Calculated properties

crystal & system & method & calculated VBM–CBM gap [eV] \\
\hline
Sb & (11-20) film, about 11 Å thick, with Ge for the outermost Sb & HSEsol & 0.00 \\